DFT results

amorphous oxide with a metal composition of In:Ga:Zn = 2:3:1, O atom (bonded to 3 Ga; 3.43 Å from the defect) at an O vacancy holding two H (charge +2; as one H on metal and a hydroxyl; the missing O was bonded to 2 In and 2 Ga; nearest metals Ga at 1.9 Å, Ga at 2.4 Å, In at 2.5 Å, In at 3.0 Å and In at 3.4 Å) by r2SCAN meta-GGA (remark: not checked against measurements; a learned potential made the glass; without the cell's charged background, about 0.2 eV higher per unit of positive charge; with the core hole its sign may differ) => initial-state O 1s binding-energy shift (relative to its element's mean in the defect-free film) 0.20 eV, initial-state O 1s binding-energy shift (relative to the same atom without the defect) 0.31 eV
amorphous oxide of In and Zn in the atomic ratio 1:3, O atom (bonded to 3 In and 1 Zn; 3.58 Å from the defect) at an O vacancy holding two H (charge 0; as two H on metals; the missing O was bonded to 1 In and 3 Zn; nearest metals In at 2.0 Å, Zn at 2.1 Å, Zn at 2.1 Å, Zn at 2.3 Å and In at 3.3 Å) by r2SCAN meta-GGA (remark: not checked against measurements; a learned potential made the glass; with the core hole its sign may differ) => initial-state O 1s binding-energy shift (relative to its element's mean in the defect-free film) 0.04 eV, initial-state O 1s binding-energy shift (relative to the same atom without the defect) 0.11 eV
amorphous oxide with a metal composition of In:Ga:Zn = 1:1:4, O atom (bonded to 1 In, 1 Ga and 2 Zn; 3.63 Å from the defect) at interstitial H (charge -1; as a hydroxyl; nearest metals Ga at 2.4 Å, Ga at 2.6 Å, Ga at 2.6 Å, Zn at 2.7 Å and Zn at 2.8 Å) by r2SCAN meta-GGA (remark: not checked against measurements; a learned potential made the glass; it may ionize in a larger cell; metals trap two of the electrons, and in HSE06 such forms are almost never as stable as charge +1; includes a lasting rearrangement of the glass; without the cell's charged background, about 0.2 eV higher per unit of positive charge; with the core hole its sign may differ) => initial-state O 1s binding-energy shift (relative to its element's mean in the defect-free film) 0.46 eV, initial-state O 1s binding-energy shift (relative to the same atom without the defect) -0.04 eV
amorphous oxide with a metal composition of In:Ga:Zn = 2:1:1, O atom (bonded to 1 In and 2 Ga; 3.94 Å from the defect) at interstitial H (charge -1; as a hydroxyl; nearest metals Ga at 2.4 Å, In at 2.5 Å, Ga at 2.7 Å, Zn at 2.7 Å and In at 2.7 Å) by r2SCAN meta-GGA (remark: not checked against measurements; a learned potential made the glass; metals trap two of the electrons, and in HSE06 such forms are almost never as stable as charge +1; includes a lasting rearrangement of the glass; without the cell's charged background, about 0.2 eV higher per unit of positive charge; with the core hole its sign may differ) => initial-state O 1s binding-energy shift (relative to its element's mean in the defect-free film) 0.20 eV, initial-state O 1s binding-energy shift (relative to the same atom without the defect) 0.44 eV
amorphous oxide of Ga and Zn in the atomic ratio 5:1, O atom (bonded to 2 Ga and 1 Zn; 3.32 Å from the defect) at an O vacancy holding one H (charge +1; as H on metal; the missing O was bonded to 3 Ga; nearest metals Ga at 1.6 Å, Ga at 2.0 Å, Ga at 3.0 Å, Ga at 3.1 Å and Zn at 3.3 Å) by r2SCAN meta-GGA (remark: not checked against measurements; a learned potential made the glass; includes a lasting rearrangement of the glass; without the cell's charged background, about 0.2 eV higher per unit of positive charge; with the core hole its sign may differ) => initial-state O 1s binding-energy shift (relative to its element's mean in the defect-free film) -0.31 eV, initial-state O 1s binding-energy shift (relative to the same atom without the defect) -0.21 eV
amorphous oxide of In and Ga in the atomic ratio 2:1, O atom (bonded to 4 In; 2.99 Å from the defect) at an O vacancy (charge +2; the missing O was bonded to 2 In and 1 Ga; nearest metals Ga at 1.9 Å, In at 2.5 Å, In at 2.8 Å, In at 3.2 Å and In at 3.6 Å) by r2SCAN meta-GGA (remark: not checked against measurements; a learned potential made the glass; includes a lasting rearrangement of the glass; without the cell's charged background, about 0.2 eV higher per unit of positive charge; with the core hole its sign may differ) => initial-state O 1s binding-energy shift (relative to its element's mean in the defect-free film) 0.27 eV, initial-state O 1s binding-energy shift (relative to the same atom without the defect) -0.42 eV
amorphous oxide with a metal composition of In:Ga:Zn = 1:3:6, O atom (bonded to 1 Ga and 2 Zn; 3.54 Å from the defect) at an O vacancy holding one H (charge -1; as H on metal; the missing O was bonded to 2 Ga and 2 Zn; nearest metals Zn at 1.8 Å, Zn at 2.2 Å, Ga at 2.7 Å, Ga at 3.1 Å and Ga at 3.4 Å) by r2SCAN meta-GGA (remark: not checked against measurements; a learned potential made the glass; it may ionize in a larger cell; metals trap two of the electrons, and in HSE06 such forms are almost never as stable as charge +1; without the cell's charged background, about 0.2 eV higher per unit of positive charge; with the core hole its sign may differ) => initial-state O 1s binding-energy shift (relative to its element's mean in the defect-free film) -0.20 eV, initial-state O 1s binding-energy shift (relative to the same atom without the defect) 0.19 eV
amorphous Ga-Zn oxide (Ga:Zn = 1:2), O atom (bonded to 1 Ga and 2 Zn; 3.27 Å from the defect) at an O vacancy holding one H (charge -1; as H on metal; the missing O was bonded to 3 Ga; nearest metals Ga at 1.5 Å, Ga at 1.9 Å, Ga at 2.0 Å, Zn at 2.5 Å and Zn at 3.4 Å) by r2SCAN meta-GGA (remark: not checked against measurements; a learned potential made the glass; it may ionize in a larger cell; metals trap two of the electrons, and in HSE06 such forms are almost never as stable as charge +1; without the cell's charged background, about 0.2 eV higher per unit of positive charge; with the core hole its sign may differ) => initial-state O 1s binding-energy shift (relative to its element's mean in the defect-free film) -1.02 eV, initial-state O 1s binding-energy shift (relative to the same atom without the defect) -0.43 eV